{"compound": "MnNiRh4Ga2", "space_group": "P4/mmm", "method": "r2SCAN meta-GGA", "resistivity times mean free path along worst axis [×10⁻¹⁶ Ω m²]": 25.9, "spin polarisation of current [%]": 84}